Formula; Space group; Functional; Computed band gap E_g [eV]
MgSnTeO6; P312; SCAN+rVV10; 2.71
RuPdO2; R-3m; vdW-DF3-opt1; 0.00